Computed values

DFT-HSE06 run on gadolinium-doped wurtzite Al₀.₇₅Sc₀.₂₅N (12.5% of cation sites), zero stress, single Al₃₀Sc₁₂Gd₆N₄₈ SQS, monodomain state (remark: the same calculation in r2SCAN+rVV10 missed its lab check) finished: piezoelectric constant d33 = 21.9 pm/V, piezoelectric constant d31 = -8.4 pm/V, piezoelectric constant d15 = -3.1 pm/V, piezoelectric constant d33,f of a clamped film (along c) = 11.86 pm/V
rev-vdW-DF2 run on the reaction CH3C(CH2)CH2* → CH3C(CH)CH2* + H* on Al/Ir-terminated IrAl(110) (remark: this method missed its lab check) finished: activation barrier from the adsorbed reactant = 0.71 eV
r2SCAN ΔSCF run on bixbyite In₂O₃, Nb at the In position (Nb_In), charge +2, on the In site with 6 O at 2.13 to 2.23 Å, atom: In with 6 O at 2.15 to 2.32 Å, 3.4 Å from the defect (remark: such values missed their lab check, which had only other elements) finished: core-level In 3d binding-energy shift (relative to the same site in the perfect crystal) = 0.83 eV, core-level In 3d binding-energy shift (relative to the mean over In's sites in the perfect crystal) = 0.79 eV, initial-state part of the In 3d shift (relative to the same site in the perfect crystal) = 0.85 eV, final-state (screening) part of the In 3d shift (relative to the same site in the perfect crystal) = -0.02 eV
r2SCAN with HSE06 band edges run on wurtzite GaN, F at the N position (F_N), using elemental reference phases for the atomic chemical potentials (remark: not checked against measurements) finished: formation energy with Fermi level in mid gap = -1.55 eV, most stable charge with Fermi level in mid gap = 2 e
ωB97M-V//ωB97X-D3(BJ) run on gas-phase dissociative ionization e⁻ + MgCl(NHtBu) → Mg(NHtBu)⁺ (rearranged) + Cl + 2 e⁻ (remark: not checked against measurements) finished: thermochemical threshold energy at 0 K = 11.48 eV
DFT-r2SCAN run on Si [Fd-3m, #227], ordered alloy with boron at a site fraction x = 1/16 on the silicon sublattice, charge-neutral Si₁₅B cell with F-43m symmetry, sheared on the (111) plane in the [11-2] direction, remaining stresses relaxed to zero finished: distance between the Si-Si neighbours that the load stretches most (at 0% shear strain) = 2.371 Å, distance between the Si-Si neighbours that the load stretches most (at 1.4% shear strain) = 2.376 Å, distance between the Si-Si neighbours that the load stretches most (at 3.5% shear strain) = 2.382 Å, distance between the Si-Si neighbours that the load stretches most (at 7% shear strain) = 2.395 Å, distance between the Si-Si neighbours that the load stretches most (at 10.5% shear strain) = 2.410 Å, distance between the Si-Si neighbours that the load stretches most (at 14% shear strain) = 2.424 Å
optB88-vdW//rev-vdW-DF2 run on the reaction HN(CH3)2* → N(CH3)2* + H* on Si-terminated Mo3Si(110) (remark: the same calculation in rev-vdW-DF2 missed its lab check) finished: activation barrier from the adsorbed reactant = 1.21 eV, energy of the transition state relative to the gas-phase reactant = -0.05 eV
RPBE//rev-vdW-DF2 run on the reaction SiOC(CH3)(CHC(CH3)(O))* → acac* + Si* on Ru(0001), acac: acetylacetonate finished: activation barrier from the adsorbed reactant = 0.51 eV
LAK run on Zr₂PbC MAX phase, at the r2SCAN equilibrium geometry finished: mean Fermi velocity = 7.09 ×10⁵ m/s
RPBE//rev-vdW-DF2 run on splitting of chemisorbed SiH₃Br into adsorbed SiH₃ and a bromine adatom on Si-terminated MoSi₂(112) with the tetragonal structure finished: energy of the transition state relative to the gas-phase reactant = 0.53 eV
PBEsol with a finer k-mesh on r2SCAN+rVV10 geometries run on SrRuO₃/t-PbTiO₃ (P4mm)/SrRuO₃ (001) junction with SrO-terminated electrodes at zero bias (short circuit), ferroelectric thickness 25 cation layers, TiO₂ terminal planes, cubic perovskite SrRuO₃ contacts strained to match the film, ideally abrupt interfaces, one domain (remark: the same calculation in r2SCAN+rVV10 missed its lab check; sensitive to spin; carriers spilled into the film in r2SCAN+rVV10, so barriers and fields reflect a pinned band edge, not the interface; includes any change in the interface's bonding) finished: change in the electron barrier on polarization switching (pointing away from the electrode minus toward it) = 1.58 eV
DFT-r2SCAN run on amorphous In-Zn mixed oxide with a molar In-to-Zn ratio of 1:3, Zn atom (bonded to 4 O; 2.65 Å from the defect) at interstitial H (charge -1; as H on metal; nearest metals Zn at 1.7 Å, Zn at 1.7 Å, Zn at 2.6 Å, Zn at 2.6 Å and Zn at 2.7 Å) (remark: such values missed their lab check; a learned potential made the glass; usually not the lowest form at this charge) finished: quadrupole coupling C_Q of ⁶⁷Zn = 27.7 MHz, field-gradient asymmetry η = 0.30
LAK on r2SCAN geometries run on amorphous InGaZnO4 of low density (4.75 g/cm³), Zn atom (bonded to 3 O and 1 H; to 4 O without the defect; 1.79 Å from the defect) at an O vacancy holding one H (charge +1; as H on metal; the missing O was bonded to 1 In, 1 Ga and 1 Zn; nearest metals Zn at 1.8 Å, Ga at 2.2 Å, In at 2.2 Å, Ga at 3.2 Å and Zn at 3.7 Å) (remark: such values missed their lab check; a learned potential made the glass) finished: quadrupole coupling C_Q of ⁶⁷Zn = 25.9 MHz
r2SCAN-D4//ωB97X-D3(BJ) run on gas-phase silylation Rh(C2H4)2Cp + SiH4 → Rh(C2H4)2(SiH3) + CpH (remark: not checked against measurements; a lower saddle may exist) finished: transition-state enthalpy at 298 K (relative to the separated reactants, singlet path, step 1 of 2) = 127.9 kJ/mol
rev-vdW-DF2 run on hydroxylated (101) face of α-cristobalite SiO₂ with 4.9 OH nm⁻² present as single silanols, band of the O-H stretch of OH bonded to Si (one mode per cell) at the reacting site after the step O-HfCl3* + N2H4 → O-HfCl2(NHNH2)* + HCl (earlier: HfCl4 binds at O-H and loses Cl as HCl), A_cell = 1.6 nm² (remark: not checked against measurements; the product may have lower forms) finished: infrared intensity (per cell, field normal to the surface) = 5.8 km/mol
rev-vdW-DF2 run on adsorbed SiCH₃ on Ni/Si-terminated NiSi(111) finished: net Bader charge on the adsorbate = 0.16 e, work function change on adsorption (one adsorbate per 1.16 nm²) = -0.26 eV, highest harmonic wavenumber of the adsorbate = 3032 cm-1
B2GP-PLYP-D3(BJ)//ωB97X-D3(BJ) run on gas-phase electron-impact dissociative ionization e + AsH₂Br → AsHBr⁺ + H + 2e (remark: not checked against measurements) finished: thermochemical threshold energy at 0 K = 11.56 eV
transition-state theory with Eckart tunneling on CCSD(T)//ωB97X-D3(BJ) run on gas-phase abstraction from HfCl₄ by SiCl₃ to form HfCl₃ and SiCl₄ (remark: not checked against measurements; strong spin-orbit coupling is left out; its basis overbinds saddles with such heavy atoms, so the barrier is probably too low) finished: log10 of the rate constant in cm³ molecule⁻¹ s⁻¹ (100 °C, high-pressure limit) = -20.2, log10 of the rate constant in cm³ molecule⁻¹ s⁻¹ (200 °C, high-pressure limit) = -19.1, log10 of the rate constant in cm³ molecule⁻¹ s⁻¹ (300 °C, high-pressure limit) = -18.3, log10 of the rate constant in cm³ molecule⁻¹ s⁻¹ (400 °C, high-pressure limit) = -17.8
r2SCAN ΔSCF on r2SCAN+rVV10 geometries run on pristine (-111) facet of m-ZrO₂, C atom (bonded to 3 H and O) of intact adsorbed MeOH, coverage = 0.75/nm2 (remark: not checked against measurements) finished: core-level C 1s binding-energy shift (relative to C bonded to 3 H and O in gaseous MeOH) = -0.80 eV, initial-state part of the C 1s shift (relative to C bonded to 3 H and O in gaseous MeOH) = 0.77 eV, final-state (screening) part of the C 1s shift (relative to C bonded to 3 H and O in gaseous MeOH) = -1.57 eV
B3LYP-D4/C-PCM run on first intermediate of Ti–O bond scission in TiF₃-OTi(OH)₃ (TiO₂ cluster model) by HCl in water, 3 further explicit waters, etchant at 1 mol/L, its parts already together, a path on which the metal first binds the new group; at this point: with the bond whole and a new group other than water on the metal finished: Ti-O distance (bond to the leaving group) = 1.759 Å, Ti-Cl distance (new bond) = 2.454 Å, angle between the new bond and the bond to the leaving group = 93 degrees
PBE0-D3(BJ)//ωB97X-D3(BJ) run on the gas-phase dissociative ionization e⁻ + WBr2 → WBr⁺ + Br + 2 e⁻ (remark: not checked against measurements) finished: thermochemical threshold energy at 0 K = 11.73 eV
r2SCAN ΔSCF on r2SCAN+rVV10 geometries run on bare Cu(111), surface Cu atom (bonded to 9 Cu, and to Zn of the adsorbate; level with the adsorbate-free surface's top heavy atom; one of 3 alike) beside reacted ZnEt2 (split into C2H5Zn (on Cu) and C2H5 (on Cu)), coverage 0.67 per nm² (remark: its lab check passed, but had no case like this; other products may be lower) finished: core-level Cu 2p3/2 binding energy (from the Fermi level, calibrated to one measured line) = 932.74 eV, core-level Cu 2p3/2 binding-energy shift (relative to the substrate's own line) = -0.06 eV, initial-state part of the Cu 2p3/2 shift (relative to the substrate's own line) = -0.06 eV, final-state (screening) part of the Cu 2p3/2 shift (relative to the substrate's own line) = 0.00 eV
DFT-PBEsol run on Σ73 (981)[-111] symmetric tilt grain boundary in bcc Mo (remark: the same calculation in r2SCAN missed its lab check) finished: grain boundary energy = 1.465 J/m²
DFT-HSE06 run on O vacancy with 2 added H atoms near the amorphous Al₂O₃/amorphous InGaZn₄O₇ interface, 6.4 angstroms inside the InGaZn₄O₇ (amorphous) from interface 1 (remark: one site in one model; a metastable level; the glass itself may hold the carrier; this method missed its lab check) finished: transition level above valence band of amorphous InGaZn4O7 (+1/0) = 1.85 eV
r2SCAN+rVV10 run on Al₀.₇₅Sc₀.₂₅N (wurtzite), O content 12.5% of anion sites, compensating cation vacancies 4.17% of cation sites, zero stress, single Al₃₄Sc₁₂N₄₂O₆ SQS, monodomain state (remark: not checked against measurements) finished: elastic constant C11 = 306 GPa, elastic constant C12 = 142 GPa, elastic constant C13 = 117 GPa, elastic constant C33 = 237 GPa, elastic constant C44 = 99 GPa
CCSD(T)//ωB97X-D3(BJ) run on the gas-phase dissociative ionization e⁻ + InOCl → InO⁺ (as loosely held pieces) + Cl + 2 e⁻ (remark: not checked against measurements; a large triples correction) finished: thermochemical threshold energy at 0 K = 12.14 eV
optB88-vdW//r2SCAN+rVV10 run on bare (110) face of tungsten, reaction Zr(NMe2)4 → C8H23N4Zr* + H* (by C-H scission; Zr(NMe2)4 = tetrakis(dimethylamido)zirconium) at a full inhibitor layer of (dimethylamino)trimethylsilane (bound by SiMe3(NMe2) → SiC5H14N* + ½ H2; 2.0 per nm²), slab cell with a surface area of 1.48 nm² (remark: not checked against measurements; an unconfirmed saddle; the inhibitors move aside, over an unknown barrier) finished: transition-state energy (relative to the separated reactants) = 0.08 eV, activation barrier (from the adsorbed state) = 0.98 eV, shift of the transition-state energy by the inhibitor (inhibited less uninhibited surface, each at its best site) = 3.17 eV
r2SCAN+rVV10 run on O3 adsorbed on hydroxylated monoclinic HfO2(-111), with 2.3 terminal OH, 2.3 bridging OH and 2.3 H2O per nm², coverage 0.76 per nm², intact finished: net Bader charge on the adsorbate = -0.26 e, vacuum level shift on adsorption = -0.09 eV
ωB97M-V//ωB97X-D3(BJ) run on gas-phase dissociative ionization e⁻ + ZrCp(NMe2)3 → ZrCp(NMe2)2⁺ + NMe2 + 2 e⁻ (remark: not checked against measurements) finished: thermochemical threshold energy at 0 K = 8.80 eV
DFT (LDA) run on rutile TiO₂ codoped with 4 Sc_Ti and 4 Ta_Ti per 8 f.u., lowest-energy configuration found, zero stress, space group P-421m, axes of the ideal rutile cell with a ≤ b (remark: the same calculation in PBEsol on the r2SCAN+rVV10 structure missed its lab check) finished: optical permittivity along a = 5.21, optical permittivity along b = 5.21, optical permittivity along c = 5.67
scalar-relativistic MP2 run on an isolated pair of neutral Mg and Zr atoms, lowest electronic state found, relative to the separate atoms (remark: not checked against measurements) finished: interaction energy (1.2 Å apart) = 46.01 eV, interaction energy (1.3 Å apart) = 31.60 eV, interaction energy (1.4 Å apart) = 21.85 eV, interaction energy (1.5 Å apart) = 15.10 eV, interaction energy (1.6 Å apart) = 10.66 eV, interaction energy (1.8 Å apart) = 5.690 eV
PBE0-D3(BJ)/SMD//B3LYP-D4 with no outer waters and a literature proton hydration energy run on the aqueous equilibrium [TaO(OH)3(H2O)2] + Br⁻ + H⁺ ⇌ [TaBr(OH)4(H2O)] + H2O (remark: not checked against measurements, and ωB97M-V/SMD's mean absolute error on binding constants is 8.1 log units) finished: log10 of the equilibrium constant at 25 °C = 6.9